Relaxed structures from a DFT study of an ordered monolayer of the phosphonic acid C18H39O3P (R-PO(OH)2 → RPO3H* + H*, R = octadecyl, H* on a surface anion) on bare RuO2(110)

They can include metastable forms, forms that only their symmetry keeps from distorting, and reference structures, such as a clean host or a free molecule. Many lattices were held, and may come from another functional. Learned potentials proposed many of the starting structures, and made any amorphous part.

A slab (36 C, 78 H, 30 O, 2 P and 12 Ru atoms), relaxed in rev-vdW-DF2 with the first 12 atoms held:
158
Lattice="5.1393 -3.4846 0 3.544 5.2269 0 0 0 54" pbc="T T F"
O 2.57 -1.742 1
O 0 0 1
Ru 3.855 -2.614 2.229
O 4.937 -1.017 2.229
Ru 1.285 -0.871 2.229
O 2.367 0.725 2.229
Ru 4.342 0.871 2.229
O 6.316 1.017 2.229
Ru 1.772 2.613 2.229
O 3.747 2.759 2.229
O 2.57 -1.742 3.457
O 0 0 3.457
O 4.341 0.873 4.142
O 1.775 2.611 4.142
Ru 5.136 -3.482 5.409
Ru 2.568 -1.741 5.412
O 4.538 -1.6 5.396
Ru 5.629 -0.001 5.37
O 1.969 0.142 5.401
O 6.71 1.604 5.39
Ru 3.057 1.743 5.374
O 4.142 3.345 5.396
O 6.905 -0.86 6.626
O 4.355 0.861 6.61
O 8.66 1.744 7.349
O 6.111 3.47 7.358
O 2.372 0.686 8.489
Ru 4.347 0.867 8.531
O 3.759 2.764 8.513
O 4.956 -1.01 8.601
O 6.32 0.976 8.62
Ru 1.797 2.576 8.563
Ru 7.394 2.603 8.594
Ru 4.813 4.351 8.571
O 2.55 -1.714 9.837
O 8.671 1.739 9.808
O 4.276 1.008 10.506
O 1.974 2.31 10.588
H 2.704 -1.216 10.691
H 8.469 1.809 10.845
P 3.043 1.437 11.376
H 5.937 -1.039 11.917
O 2.389 0.155 11.903
H 4.395 3.207 12.047
O 7.82 2.09 12.114
C 3.682 2.583 12.614
O 5.624 -1.068 12.867
H 2.849 3.247 12.895
H 2.916 -0.717 12.993
P 4.544 -2.178 13.245
H 5.019 1.143 13.547
O 3.278 -1.376 13.711
C 4.347 1.967 13.845
H 4.997 2.732 14.295
H 2.645 0.776 14.434
H 0.739 -0.21 14.479
C 5.124 -2.944 14.775
C 3.351 1.482 14.888
H 7.038 0.876 15.109
H 2.741 2.334 15.24
H 5.661 -2.156 15.332
H 4.765 0.068 15.687
C 7.596 1.645 15.674
H 6.858 2.411 15.966
C 4.036 0.808 16.069
H 2.503 -0.657 16.413
H 4.629 1.551 16.638
H 3.866 3.784 16.623
C 3.085 4.505 16.93
C 3.056 0.104 16.997
H 6.681 -0.456 17.283
H 2.296 0.826 17.354
H 0.071 0.066 17.498
H 4.493 -1.272 17.835
C 7.23 0.315 17.857
C 3.722 -0.563 18.193
H 6.464 1.038 18.195
H 5.745 3.164 18.496
H 3.527 2.438 18.736
H 4.267 0.197 18.786
C 2.737 -1.299 19.092
C 2.75 3.148 19.078
H 1.96 -0.592 19.44
H 1.227 1.647 19.413
H 3.287 3.921 19.661
H 4.173 -2.669 19.946
C 1.769 2.414 19.999
C 3.396 -1.962 20.296
H 6.135 -0.361 20.35
H 5.417 1.765 20.597
H 3.933 -1.197 20.889
H 3.207 1.041 20.86
C 2.43 1.748 21.21
C 5.953 2.529 21.194
H 0.908 0.241 21.524
H 5.175 3.237 21.54
H 2.967 2.512 21.803
C 1.447 1.005 22.118
H 7.389 1.161 22.05
C 6.608 1.864 22.399
H 5.81 -1.774 22.471
H 5.089 0.358 22.694
H 2.881 -0.371 22.979
H 7.142 2.629 22.996
C 2.101 0.332 23.328
C 5.622 1.121 23.294
H 4.842 1.824 23.643
H 4.125 4.048 23.625
H 2.634 1.094 23.929
H 7.061 -0.247 24.145
C 1.113 -0.416 24.226
C 6.279 0.452 24.498
H 0.333 0.287 24.575
H 4.765 -1.061 24.786
H 6.81 1.216 25.098
H 6.089 3.436 25.09
C 1.762 -1.09 25.436
C 5.295 -0.298 25.389
H 4.512 0.401 25.741
H 3.787 2.623 25.724
H 2.291 -0.329 26.042
H 1.593 1.814 26.242
C 4.316 3.386 26.327
C 5.951 -0.971 26.593
H 3.533 4.085 26.676
H 4.428 -2.475 26.868
H 6.481 -0.209 27.196
H 5.751 2.014 27.185
C 4.959 -1.719 27.479
C 4.968 2.713 27.535
H 4.178 -1.017 27.825
H 3.46 1.191 27.843
H 5.499 3.477 28.135
H 1.232 0.374 28.351
C 3.988 1.963 28.436
C 5.59 -2.405 28.69
H 3.204 2.659 28.788
H 7.593 1.334 28.903
H 6.113 -1.654 29.312
H 5.431 0.595 29.288
C 8.106 2.078 29.539
C 4.66 1.306 29.642
H 3.778 -2.437 29.854
H 3.149 -0.2 30.012
H 5.206 2.075 30.22
H 4.333 4.149 30.487
C 3.701 0.575 30.578
C 3.548 4.869 30.769
H 2.933 1.282 30.949
H 7.91 0.833 31.325
H 5.214 -0.735 31.388
H 0.459 0.369 31.462
C 4.413 -0.073 31.767
H 2.983 -1.684 32.12
H 4.923 0.715 32.354
C 3.476 -0.868 32.675
H 2.682 -0.224 33.088
H 4.016 -1.319 33.521

A slab (36 C, 78 H, 30 O, 2 P and 12 Ru atoms), relaxed in rev-vdW-DF2 with the first 12 atoms held:
158
Lattice="5.1393 -3.4846 0 3.544 5.2269 0 0 0 54" pbc="T T F"
O 2.57 -1.742 1
O 0 0 1
Ru 3.855 -2.614 2.229
O 4.937 -1.017 2.229
Ru 1.285 -0.871 2.229
O 2.367 0.725 2.229
Ru 4.342 0.871 2.229
O 6.316 1.017 2.229
Ru 1.772 2.613 2.229
O 3.747 2.759 2.229
O 2.57 -1.742 3.457
O 0 0 3.457
O 4.352 0.891 4.145
O 1.787 2.628 4.146
Ru 2.581 -1.728 5.398
O 4.549 -1.585 5.366
Ru 0.012 0.018 5.403
Ru 5.637 0.011 5.374
O 1.984 0.154 5.372
O 6.724 1.615 5.41
Ru 3.065 1.754 5.379
O 4.153 3.359 5.414
O 6.902 -0.86 6.626
O 4.355 0.862 6.618
O 5.191 -3.384 7.348
O 2.624 -1.677 7.326
O 3.798 2.839 8.437
Ru 4.377 0.956 8.539
Ru 3.901 -2.544 8.594
Ru 1.322 -0.805 8.577
O 2.42 0.773 8.597
O 6.347 1.062 8.566
Ru 1.836 2.67 8.559
O 4.989 -0.913 8.682
O 0.025 0.033 9.714
O 6.107 3.479 9.919
H 5.63 2.785 10.449
O 4.354 1.39 10.585
O 2.082 2.641 10.627
H 8.243 1.781 11.209
H 5.851 -0.955 11.43
P 3.078 1.703 11.403
O 2.205 0.461 11.761
O 5.006 -0.881 11.982
O 7.781 1.867 12.117
H 2.568 -0.353 12.335
H 4.223 3.347 12.726
P 4.313 -1.974 12.858
C 3.532 2.52 12.943
O 2.933 -1.459 13.201
H 2.588 2.974 13.297
H 5.158 1.33 13.73
H 3.558 0.617 13.99
C 4.114 1.568 13.997
H 1.059 0.707 14.083
C 5.294 -2.207 14.354
H 5.618 -1.194 14.659
H 7.766 1.335 15.207
C 4.044 2.119 15.424
C 4.541 -2.876 15.505
H 4.703 3.001 15.53
H 3.011 2.468 15.625
H 3.616 -2.308 15.714
H 3.8 0.139 16.238
H 5.463 0.743 16.323
C 4.404 1.044 16.454
H 1.159 -0.074 16.578
C 5.389 -2.956 16.775
H 5.744 -1.94 17.04
H 7.799 0.669 17.674
C 4.165 1.451 17.907
C 8.162 1.678 17.949
H 3.119 1.8 18.016
H 7.253 2.288 18.129
H 4.807 2.316 18.166
H 3.779 -0.553 18.617
H 5.461 -0.033 18.813
C 4.412 0.313 18.9
H 1.195 -0.758 19.076
C 0.28 -0.155 19.245
H 0.628 0.856 19.537
H 2.652 3.459 20.07
C 4.12 0.693 20.351
C 8.148 0.976 20.381
H 3.08 1.069 20.425
H 7.236 1.585 20.539
H 4.772 1.538 20.649
H 3.652 -1.305 21.03
H 5.343 -0.837 21.275
C 4.303 -0.461 21.337
H 4.673 3.728 21.56
C 3.757 4.334 21.706
H 0.556 0.108 22.035
H 2.548 2.708 22.451
C 3.985 -0.082 22.783
H 2.954 0.322 22.835
C 2.892 3.703 22.794
H 7.114 0.827 22.925
H 4.653 0.743 23.101
H 3.45 -2.072 23.438
H 5.146 -1.648 23.727
C 4.114 -1.246 23.765
H 4.502 2.942 24.029
C 3.586 3.554 24.146
H 3.924 4.548 24.499
H 2.343 1.928 24.838
C 3.771 -0.867 25.205
H 2.748 -0.443 25.237
C 2.679 2.92 25.198
H 6.9 0.048 25.302
H 4.448 -0.056 25.542
H 6.727 2.379 25.844
H 4.882 -2.46 26.162
C 3.858 -2.037 26.185
H 4.25 2.148 26.473
C 3.333 2.763 26.569
H 3.665 3.755 26.933
H 2.072 1.136 27.234
C 3.502 -1.655 27.622
H 2.483 -1.219 27.641
C 2.402 2.129 27.601
H 6.622 -0.742 27.687
H 4.184 -0.853 27.967
H 6.431 1.594 28.249
H 8.128 1.968 28.592
C 7.108 2.399 28.6
H 3.949 1.355 28.903
C 3.032 1.973 28.983
H 3.362 2.965 29.348
H 1.755 0.355 29.64
C 2.086 1.347 30.006
C 6.733 2.783 30.032
H 5.717 3.225 30.036
H 6.309 -1.519 30.082
H 3.871 -1.645 30.386
H 6.096 0.811 30.656
H 7.791 1.172 31.017
C 6.775 1.612 31.013
H 3.622 0.572 31.319
C 2.706 1.192 31.394
H 3.037 2.184 31.758
H 1.428 -0.424 32.049
C 1.755 0.569 32.414
C 6.386 2.003 32.439
H 5.375 2.451 32.427
H 0.837 1.185 32.482
H 7.069 2.799 32.795
H 5.725 0.03 33.089
C 6.414 0.828 33.414
H 7.424 0.391 33.477
H 3.287 -0.187 33.737
C 2.365 0.42 33.807
H 2.682 1.414 34.174
H 6.118 1.133 34.43
H 4.663 3.993 34.491
C 1.406 -0.218 34.811
H 0.48 0.374 34.902
H 1.853 -0.296 35.813

A slab (36 C, 78 H, 30 O, 2 P and 12 Ru atoms), relaxed in rev-vdW-DF2 with the first 12 atoms held:
158
Lattice="5.1393 -3.4846 0 3.544 5.2269 0 0 0 54" pbc="T T F"
O 2.57 -1.742 1
O 0 0 1
Ru 3.855 -2.614 2.229
O 4.937 -1.017 2.229
Ru 1.285 -0.871 2.229
O 2.367 0.725 2.229
Ru 4.342 0.871 2.229
O 6.316 1.017 2.229
Ru 1.772 2.613 2.229
O 3.747 2.759 2.229
O 2.57 -1.742 3.457
O 0 0 3.457
O 4.353 0.893 4.145
O 1.787 2.63 4.146
Ru 2.581 -1.727 5.398
O 4.549 -1.583 5.366
Ru 0.012 0.019 5.404
Ru 5.637 0.013 5.374
O 1.984 0.156 5.372
O 6.724 1.617 5.411
Ru 3.065 1.756 5.379
O 4.153 3.36 5.415
O 6.903 -0.858 6.626
O 4.355 0.864 6.618
O 2.624 -1.672 7.325
O 5.192 -3.38 7.352
O 3.798 2.842 8.438
Ru 4.377 0.96 8.539
Ru 3.899 -2.539 8.597
Ru 1.323 -0.803 8.579
O 2.42 0.776 8.599
O 6.347 1.066 8.566
Ru 1.836 2.673 8.56
O 4.989 -0.909 8.684
O 0.025 0.038 9.712
O 6.108 3.483 9.926
H 5.631 2.786 10.452
O 4.355 1.394 10.587
O 2.081 2.647 10.63
H 8.249 1.794 11.215
H 5.858 -0.942 11.437
P 3.078 1.71 11.405
O 2.205 0.469 11.768
O 5.018 -0.868 11.998
O 7.789 1.881 12.123
H 2.569 -0.345 12.341
H 4.231 3.354 12.724
P 4.319 -1.962 12.867
C 3.534 2.532 12.944
O 2.937 -1.447 13.206
H 2.591 2.995 13.291
H 5.153 1.344 13.75
H 3.55 0.634 14.001
C 4.107 1.585 14.008
H 1.053 0.709 14.107
C 5.289 -2.198 14.37
H 5.617 -1.186 14.674
H 7.747 1.351 15.221
C 4.026 2.143 15.431
C 4.522 -2.859 15.517
H 4.688 3.023 15.54
H 2.992 2.498 15.621
H 3.596 -2.286 15.711
H 3.767 0.167 16.249
H 5.43 0.767 16.354
C 4.37 1.071 16.47
H 1.123 -0.056 16.619
C 5.353 -2.934 16.798
H 5.706 -1.918 17.064
H 7.741 0.699 17.684
C 4.112 1.481 17.92
C 8.104 1.708 17.963
H 3.069 1.843 18.012
H 7.196 2.322 18.126
H 4.76 2.337 18.192
H 3.686 -0.518 18.618
H 5.371 -0.024 18.845
C 4.326 0.338 18.915
H 1.111 -0.738 19.125
C 0.197 -0.128 19.274
H 5.684 -2.605 19.573
H 2.535 3.495 20.067
C 4.013 0.717 20.362
C 8.035 1.007 20.391
H 2.981 1.117 20.416
H 7.126 1.625 20.531
H 4.679 1.544 20.68
H 3.479 -1.273 21.017
H 5.176 -0.853 21.302
C 4.145 -0.449 21.343
H 4.519 3.728 21.607
C 3.609 4.349 21.733
H 0.414 0.115 22.076
H 2.348 2.741 22.429
C 3.805 -0.073 22.786
H 2.79 0.37 22.817
C 2.704 3.726 22.793
H 6.936 0.867 22.904
H 4.496 0.721 23.132
H 3.172 -2.046 23.401
H 4.876 -1.7 23.735
C 3.862 -1.254 23.756
H 4.254 2.906 24.067
C 3.353 3.545 24.162
H 3.709 4.525 24.536
H 2.032 1.955 24.788
C 3.501 -0.881 25.193
H 2.504 -0.399 25.205
C 2.393 2.928 25.177
H 6.634 0.087 25.26
H 4.214 -0.117 25.565
H 6.322 2.394 25.775
H 4.487 -2.557 26.147
C 3.491 -2.072 26.151
H 3.882 2.07 26.494
C 2.989 2.722 26.566
H 3.348 3.693 26.962
H 1.631 1.143 27.146
C 1.991 2.111 27.548
C 3.117 -1.698 27.585
H 2.132 -1.191 27.584
H 6.238 -0.72 27.612
H 3.843 -0.954 27.97
H 5.883 1.592 28.148
H 7.593 1.826 28.542
C 6.609 2.334 28.536
H 3.448 1.241 28.891
C 2.556 1.896 28.95
H 2.913 2.864 29.353
H 1.191 0.317 29.517
C 1.545 1.287 29.919
H 5.791 -1.544 29.972
C 6.226 2.712 29.967
H 5.244 3.225 29.958
H 3.409 -1.776 30.357
H 5.44 0.774 30.522
H 7.144 1.01 30.941
C 6.16 1.518 30.919
H 3.001 0.432 31.269
C 2.103 1.079 31.325
H 2.451 2.051 31.726
H 0.757 -0.513 31.898
H 5.334 -2.381 32.343
C 1.097 0.464 32.296
C 5.754 1.899 32.343
H 4.774 2.41 32.313
H 6.473 2.64 32.739
H 4.953 -0.045 32.918
C 5.678 0.7 33.286
H 6.656 0.2 33.369
H 2.562 -0.357 33.655
C 1.652 0.268 33.707
H 1.977 1.247 34.108
H 5.366 0.997 34.301
H 3.884 3.858 34.302
H 4.871 -3.242 34.745
C 0.644 -0.371 34.661
H 1.061 -0.492 35.673

A slab (36 C, 78 H, 30 O, 2 P and 12 Ru atoms), relaxed in rev-vdW-DF2 with the first 12 atoms held:
158
Lattice="5.1393 -3.4846 0 3.544 5.2269 0 0 0 54" pbc="T T F"
O 2.57 -1.742 1
O 0 0 1
Ru 3.855 -2.614 2.229
O 4.937 -1.017 2.229
Ru 1.285 -0.871 2.229
O 2.367 0.725 2.229
Ru 4.342 0.871 2.229
O 6.316 1.017 2.229
Ru 1.772 2.613 2.229
O 3.747 2.759 2.229
O 2.57 -1.742 3.457
O 0 0 3.457
O 4.344 0.879 4.144
O 1.779 2.618 4.146
Ru 5.142 -3.476 5.402
Ru 2.573 -1.736 5.4
O 4.544 -1.594 5.378
Ru 5.63 0.004 5.373
O 1.973 0.147 5.386
O 6.715 1.608 5.395
Ru 3.06 1.747 5.378
O 4.147 3.351 5.403
O 6.904 -0.857 6.627
O 4.357 0.864 6.615
O 2.6 -1.711 7.326
O 5.147 -3.433 7.352
O 2.402 0.74 8.543
Ru 4.37 0.926 8.535
O 3.784 2.809 8.479
Ru 3.887 -2.569 8.598
O 4.979 -0.946 8.648
Ru 1.294 -0.826 8.569
O 6.336 1.03 8.597
Ru 1.825 2.635 8.559
O 8.68 1.74 9.734
O 2.554 -1.721 9.879
H 2.807 -1.137 10.631
O 4.305 1.179 10.563
O 2.054 2.467 10.66
H 8.19 1.656 11.237
H 5.862 -1.098 11.429
P 3.083 1.549 11.412
O 2.248 0.275 11.826
O 4.986 -1.047 11.957
O 7.807 1.718 12.189
H 2.611 -0.482 12.517
H 4.28 3.187 12.664
P 4.354 -2.115 12.904
C 3.581 2.381 12.932
O 2.986 -1.577 13.292
H 2.657 2.868 13.294
H 5.214 1.209 13.732
H 3.617 0.512 14.043
C 4.175 1.46 14.008
H 1.13 0.599 14.112
C 5.371 -2.304 14.381
H 5.7 -1.283 14.649
H 7.848 1.268 15.295
C 4.125 2.058 15.418
H 4.796 2.935 15.489
C 4.631 -2.936 15.561
H 3.098 2.427 15.615
H 3.711 -2.358 15.763
H 3.866 0.107 16.297
H 5.533 0.702 16.367
C 4.476 1.014 16.484
H 1.245 -0.128 16.649
C 0.347 0.497 16.828
H 5.857 -1.97 17.061
H 7.862 0.686 17.764
C 4.235 1.469 17.925
C 8.244 1.694 18.016
H 3.196 1.844 18.014
H 4.893 2.328 18.165
H 7.347 2.327 18.173
H 3.798 -0.505 18.682
H 5.488 -0.017 18.889
C 4.445 0.354 18.952
H 1.242 -0.761 19.186
C 0.345 -0.126 19.324
H 0.717 0.881 19.597
H 2.64 3.551 20.155
C 4.139 0.772 20.392
H 3.112 1.187 20.437
C 8.17 1.058 20.457
H 7.28 1.706 20.585
H 4.817 1.596 20.69
H 3.576 -1.194 21.09
H 5.279 -0.795 21.365
C 4.255 -0.374 21.399
H 4.631 3.757 21.69
C 3.74 4.407 21.801
H 0.573 0.169 22.127
H 2.427 2.852 22.521
C 3.922 0.036 22.835
H 2.919 0.506 22.856
C 2.813 3.831 22.869
H 7.064 1.003 22.966
H 4.632 0.818 23.169
H 3.231 -1.907 23.483
H 4.945 -1.606 23.813
C 3.945 -1.13 23.826
H 4.332 2.989 24.166
C 3.449 3.654 24.245
H 3.828 4.63 24.607
H 2.079 2.111 24.882
C 3.593 -0.726 25.259
H 2.611 -0.212 25.262
H 6.722 0.264 25.327
C 2.463 3.079 25.26
H 4.329 0.018 25.623
H 6.351 2.577 25.854
H 4.522 -2.422 26.234
C 3.541 -1.908 26.228
H 3.92 2.201 26.601
C 3.041 2.874 26.658
H 3.419 3.84 27.048
H 1.638 1.335 27.23
H 2.201 -0.975 27.649
C 2.018 2.295 27.633
C 3.168 -1.515 27.659
H 6.282 -0.513 27.684
H 3.916 -0.798 28.051
H 5.862 1.802 28.211
H 7.574 1.976 28.625
C 6.608 2.518 28.609
H 3.436 1.392 28.995
C 2.56 2.068 29.042
H 2.935 3.027 29.451
H 1.145 0.524 29.58
H 5.781 -1.327 30.035
C 1.518 1.482 29.993
C 6.22 2.903 30.037
H 5.261 3.456 30.018
H 3.428 -1.618 30.443
H 5.349 0.994 30.563
H 7.054 1.157 31.009
C 6.092 1.705 30.978
H 2.928 0.584 31.364
C 2.045 1.251 31.408
H 2.408 2.211 31.824
H 0.651 -0.314 31.938
H 5.257 -2.173 32.386
C 1.006 0.651 32.352
C 5.68 2.087 32.399
H 4.719 2.634 32.361
H 6.419 2.797 32.814
H 4.801 0.167 32.943
C 5.547 0.882 33.329
H 6.506 0.346 33.42
H 2.425 -0.211 33.734
C 1.525 0.431 33.773
H 1.86 1.399 34.191
H 5.231 1.18 34.342
H 3.714 4.04 34.322
C 0.485 -0.199 34.697
H 4.722 -3.053 34.768
H 0.877 -0.339 35.716

A slab (36 C, 78 H, 42 O, 2 P and 18 Ru atoms), relaxed in rev-vdW-DF2 with the first 18 atoms held:
176
Lattice="-1.5952 8.7116 0 -6.1137 -3.4846 0 0 0 54" pbc="T T F"
O 0 0 1
O -2.569 1.742 1
O -5.139 3.484 1
O -6.316 -1.017 2.229
Ru -4.341 -0.871 2.229
O -2.367 -0.726 2.229
Ru -1.285 0.871 2.229
O -4.937 1.017 2.229
Ru -3.854 2.613 2.229
O -2.772 4.21 2.229
Ru -6.424 4.356 2.229
Ru -0.797 4.356 2.229
O -5.341 5.952 2.229
Ru -3.367 6.098 2.229
O -1.393 6.244 2.229
O 0 0 3.457
O -2.569 1.742 3.457
O -5.139 3.484 3.457
O -4.338 -0.866 4.147
O -6.907 0.873 4.144
O -3.364 6.103 4.146
Ru -6.11 -3.48 5.399
Ru -3.056 -1.74 5.378
O -1.968 -0.138 5.396
Ru -5.624 0.003 5.378
O -4.537 1.604 5.395
Ru -2.567 1.747 5.406
O -0.596 1.886 5.391
O -7.106 3.346 5.393
Ru -5.135 3.488 5.405
O -3.167 3.629 5.39
Ru -2.077 5.228 5.375
O -5.735 5.371 5.387
O -4.348 -0.864 6.626
O -0.8 4.351 6.628
O -3.358 6.091 6.619
O -6.111 -3.471 7.326
O -5.128 3.475 7.34
O -2.555 1.772 7.357
O -2.345 -0.702 8.505
Ru -6.445 4.334 8.541
O -5.36 5.938 8.519
Ru -3.389 6.116 8.544
O -6.28 -0.995 8.612
Ru -4.309 -0.867 8.562
Ru -6.896 0.885 8.555
Ru -1.28 0.902 8.583
O -4.918 1.011 8.572
Ru -3.83 2.612 8.601
O -2.762 4.241 8.62
O -1.417 6.245 8.563
O -2.541 1.761 9.776
O -5.164 3.502 9.83
O -7.699 5.212 9.82
O -4.083 -0.919 10.599
O -6.769 1.004 10.561
O -3.579 6.248 10.596
H -5.116 4.045 10.674
H -7.202 5.469 10.67
H -2.051 2.142 11.029
P -4.924 6.651 11.356
O -5.801 5.415 11.558
H -2.801 5.419 11.602
O -1.555 2.479 11.918
P -1.163 3.988 11.904
H -1.545 0.229 12.359
O -2.394 4.85 12.363
H -5.102 0.249 12.63
H -5.594 2.788 12.649
H -2.232 7.454 12.661
C -2.776 -1.461 12.968
C -1.48 -0.645 13.024
C -5.987 0.694 13.119
H -3.617 -0.891 13.398
C -5.698 2.138 13.537
H -4.278 6.341 13.587
H -3.572 1.855 13.728
H -5.928 -2.101 13.908
H -6.237 0.072 13.995
H -6.55 2.536 14.117
H -4.002 4.284 14.132
H -6.743 5.096 14.341
C -4.417 2.182 14.366
C -1.199 -0.179 14.457
C -5.977 -2.94 14.626
H -2.018 0.486 14.789
C -4.086 3.549 14.952
H -1.985 3.103 15.091
H -2.824 7.66 15.139
H -4.489 1.443 15.189
H -2.2 5.568 15.43
H -4.398 -0.817 15.586
H -4.91 3.891 15.607
C -2.781 3.514 15.741
H -5.201 6.368 15.973
C -5.768 -2.428 16.055
C -4.448 -1.688 16.268
H -0.494 1.723 16.332
C -2.342 4.871 16.278
H -6.363 0.879 16.478
H -2.877 2.799 16.583
H -5.825 -3.279 16.76
H -6.564 3.36 16.808
H -3.149 5.306 16.899
C -1.059 4.794 17.1
H -2.881 0.415 17.223
H -2.076 -1.113 17.581
C -6.721 2.658 17.65
C -4.235 -1.209 17.705
C -2.914 -0.462 17.901
H -4.645 2.101 17.875
H -1.203 4.083 17.939
H -5.076 -0.555 18.006
H -4.767 4.591 18.157
H -1.417 6.583 18.263
H -4.27 -2.076 18.39
C -5.447 2.566 18.483
H -1.274 1.584 18.869
C -4.961 3.913 19.01
H -0.516 0.026 19.199
C -2.674 -0.005 19.339
H -5.617 1.879 19.335
H -2.905 3.306 19.276
C -1.331 0.699 19.533
H -5.766 4.393 19.6
H -2.986 5.814 19.56
H -3.493 0.668 19.656
C -3.704 3.795 19.867
H -2.726 -0.88 20.014
C -3.188 5.127 20.405
H -5.714 -0.828 20.54
H -1.144 4.473 20.645
H -3.908 3.114 20.717
H -5.026 -2.424 20.845
C -1.07 1.122 20.978
H -7.248 3.481 20.994
H -3.98 5.614 21.008
C -5.812 -1.721 21.187
H -1.86 1.825 21.306
C -1.928 4.966 21.252
H -1.161 0.238 21.636
C -1.374 6.27 21.822
H -5.478 2.037 22.073
H -2.141 4.27 22.087
H -4.022 0.154 22.225
H -2.154 6.774 22.425
H -3.385 -1.466 22.523
H -5.43 4.553 22.454
C -5.541 -1.335 22.64
C -6.244 2.558 22.681
C -4.151 -0.741 22.865
H -6.309 -0.611 22.977
H -5.665 -2.227 23.282
C -5.637 3.831 23.269
H -3.623 3.066 23.378
H -6.498 1.862 23.505
H -2.353 1.11 23.908
H -6.376 4.322 23.931
H -3.506 5.569 23.856
C -4.348 3.564 24.049
H -1.72 -0.51 24.218
C -3.878 -0.369 24.322
C -2.486 0.219 24.551
C -3.72 4.824 24.642
H -4.641 0.358 24.661
H -4.557 2.838 24.857
H -4.008 -1.264 24.959
H -2.773 4.601 25.159
H -4.397 5.3 25.371
H -0.725 2.146 25.621
H -6.152 -2.953 25.897
C -2.216 0.601 26.006
C -0.836 1.223 26.214
H -2.997 1.308 26.344
H -2.322 -0.297 26.642
H -0.659 1.478 27.27

A slab (36 C, 78 H, 42 O, 2 P and 18 Ru atoms), relaxed in rev-vdW-DF2 with the first 18 atoms held:
176
Lattice="-1.5952 8.7116 0 -6.1137 -3.4846 0 0 0 54" pbc="T T F"
O 0 0 1
O -2.569 1.742 1
O -5.139 3.484 1
O -6.316 -1.017 2.229
Ru -4.341 -0.871 2.229
O -2.367 -0.726 2.229
Ru -1.285 0.871 2.229
O -4.937 1.017 2.229
Ru -3.854 2.613 2.229
O -2.772 4.21 2.229
Ru -6.424 4.356 2.229
Ru -0.797 4.356 2.229
O -5.341 5.952 2.229
Ru -3.367 6.098 2.229
O -1.393 6.244 2.229
O 0 0 3.457
O -2.569 1.742 3.457
O -5.139 3.484 3.457
O -4.345 -0.875 4.142
O -0.803 4.349 4.145
O -3.37 6.092 4.145
O -1.971 -0.146 5.39
Ru -5.629 -0.005 5.374
O -4.543 1.596 5.389
Ru -2.573 1.736 5.409
O -0.602 1.878 5.396
O -7.112 3.338 5.386
Ru -5.142 3.477 5.404
O -3.171 3.62 5.398
Ru -2.085 5.223 5.376
O -5.739 5.363 5.394
Ru -4.656 6.965 5.373
Ru -1.597 8.706 5.402
O -4.341 -0.866 6.621
O -6.905 0.86 6.623
O -3.374 6.102 6.619
O -0.007 0.003 7.333
O -5.143 3.454 7.337
O -2.593 1.712 7.362
Ru -4.356 -0.896 8.545
O -2.797 4.178 8.512
Ru -6.412 4.37 8.544
O -5.325 5.939 8.539
O -1.387 6.257 8.521
O -6.335 -1.011 8.576
O -2.379 -0.762 8.602
Ru -1.309 0.867 8.591
O -4.975 0.984 8.633
Ru -3.86 2.571 8.604
Ru -0.838 4.352 8.552
Ru -3.358 6.072 8.55
O -2.579 1.711 9.782
O -5.161 3.498 9.837
O -7.695 5.209 9.82
O -4.404 -1.104 10.55
O -1.056 4.475 10.618
O -3.23 5.922 10.582
H -5.634 3.262 10.692
H -1.642 8.152 10.673
H -2.586 0.993 11.078
P -1.912 5.609 11.354
H -5.944 0.735 11.501
O -7.16 3.363 11.579
P -4.063 -0.393 11.848
O -2.666 0.315 11.874
H -3.234 3.103 12.113
O -5.148 0.702 12.162
H -6.049 -2.327 12.666
H -5.046 6.254 12.732
H -4.369 4.168 12.934
C -3.349 3.75 12.999
C -2.329 4.896 12.958
C -4.041 -1.62 13.145
H -1.354 4.565 13.363
C -5.445 -2.083 13.56
H -2.653 5.737 13.596
H -6.558 4.555 13.889
H -3.488 -1.212 14.007
H -5.963 -1.254 14.077
H -2.574 2.022 14.052
H -5.218 2.143 14.089
H -1.308 -0.437 14.25
C -3.2 2.904 14.283
C -6.963 5.403 14.47
C -4.527 2.443 14.896
H -2.641 3.48 15.045
C -0.598 -0.226 15.073
H -3.915 0.419 15.324
H -6.242 5.602 15.288
H -5.004 3.295 15.417
H -1.643 6.423 15.43
H -1.025 0.626 15.637
H -6.432 0.658 15.727
H -4.149 6.66 15.817
C -4.363 1.273 15.867
C -2.079 7.27 15.993
C -5.673 0.826 16.517
C -3.405 6.841 16.618
H -5.179 -1.273 16.712
H -3.631 1.537 16.657
H -7.466 4.006 16.799
H -2.932 4.744 16.844
H -6.071 1.645 17.148
H -2.219 -1.04 17.226
H -1.515 2.492 17.278
C -5.537 -0.446 17.356
H -5.391 5.067 17.381
C -3.291 5.581 17.474
C -0.724 2.621 18.043
H -4.749 -0.3 18.121
C -4.601 5.179 18.149
H -0.265 0.511 18.198
H -2.51 5.729 18.246
H -4.173 3.063 18.274
H -1.072 3.442 18.7
H -2.698 0.816 18.816
H -4.941 5.998 18.813
C -0.596 1.335 18.86
H -6.597 3.386 18.904
C -4.491 3.882 18.949
H -5.905 -2.029 19.612
C -1.89 0.93 19.566
C -5.787 3.483 19.653
H -3.682 3.981 19.7
H -3.037 7.527 19.699
H -5.352 1.365 19.753
H -2.218 1.749 20.236
H -3.865 -0.878 20.344
H -6.104 4.297 20.334
C -1.762 -0.364 20.37
C -5.666 2.177 20.438
H -1.657 5.153 20.41
C -3.05 -0.769 21.087
H -0.948 -0.253 21.115
C -6.954 1.771 21.152
H -4.85 2.272 21.182
H -4.194 5.828 21.21
H -6.512 -0.346 21.257
H -3.37 0.049 21.762
H -1.157 6.07 21.833
H -5.017 -2.586 21.872
C -6.821 0.469 21.941
H -2.81 3.444 21.937
C -4.511 6.646 21.886
C -5.794 6.239 22.611
H -3.691 6.755 22.624
H -5.996 0.57 22.674
C -1.987 3.551 22.672
H -5.339 4.127 22.734
H -1.54 1.436 22.789
H -4.516 -1.655 23.285
H -2.296 4.369 23.351
C -5.653 4.945 23.412
H -1.648 7.937 23.415
H -3.957 1.765 23.47
C -1.849 2.254 23.469
C -6.93 4.534 24.144
H -4.832 5.056 24.147
C -3.129 1.85 24.201
H -6.502 2.418 24.195
H -1.027 2.36 24.204
H -2.701 -0.266 24.272
H -7.227 5.338 24.847
H -3.425 2.66 24.896
C -6.795 3.215 24.904
H -2.807 6.204 24.937
H -5.126 0.042 24.985
C -3.001 0.537 24.972
H -5.962 3.295 25.627
C -1.959 6.292 25.637
C -4.287 0.137 25.695
H -2.174 0.622 25.702
H -1.844 5.321 26.146
H -4.178 -0.828 26.216
H -4.574 0.893 26.443
H -2.238 7.04 26.397
